First-principles data

Compound; Space group; Functional; Remark; Formation energy referenced to the R3m phases of Sc₂Se₂Te and Sc₂S₂Te [meV per atom]
Sc₄Se₃STe₂; Cm; LDA; doubtful: it includes the strain energy of another functional's geometry; 4.198